amorphous gallium-zinc oxide (1:1 Ga:Zn), O atom (bonded to 2 Ga and 1 Zn at 1.84 to 1.97 Å), pristine structure from quench run 7
functional: r2SCAN meta-GGA
remark: such values missed their lab check; a learned potential made the glass
C_Q(¹⁷O): 4.54 MHz
quadrupole asymmetry parameter η: 0.57

amorphous In-Ga oxide (In:Ga = 3:1), O atom (neighbours Ga at 1.91 Å (which has 4 O), In at 2.25 Å (5 O), In at 2.26 Å (5 O), In at 2.53 Å (6 O); 3.18 Å from the defect) at an O vacancy (charge +2; the missing O was bonded to 2 In and 2 Ga; nearest metals Ga at 2.3 Å, In at 2.3 Å, Ga at 2.4 Å, In at 2.6 Å and Ga at 3.4 Å)
functional: LAK on r2SCAN geometries
remark: such values missed their lab check; a learned potential made the glass; includes a lasting rearrangement of the glass
C_Q(¹⁷O): 2.70 MHz
quadrupole asymmetry parameter η: 0.80

a-InGaZnO4 (cooling rate 3 K/ps), O atom (bonded to 1 In and 3 Zn; 3.78 Å from the defect) at interstitial H (charge -1; as a hydroxyl; nearest metals Ga at 2.3 Å, Zn at 2.4 Å, Zn at 2.5 Å, Zn at 2.6 Å and In at 2.6 Å)
functional: r2SCAN meta-GGA
remark: such values missed their lab check; a learned potential made the glass; it may ionize in a larger cell; metals trap two of the electrons, and in HSE06 such forms are almost never as stable as charge +1
C_Q(¹⁷O): 2.26 MHz
quadrupole asymmetry parameter η: 0.83

amorphous indium-gallium oxide (1:5 In:Ga), O atom (bonded to 4 Ga; 2.86 Å from the defect) at an O vacancy holding one H (charge +1; as H on metal; the missing O was bonded to 3 Ga; nearest metals Ga at 1.8 Å, Ga at 2.0 Å, Ga at 2.1 Å, Ga at 3.1 Å and Ga at 3.6 Å)
functional: HSE06 on r2SCAN geometries
remark: such values missed their lab check; a learned potential made the glass
C_Q(¹⁷O): -5.15 MHz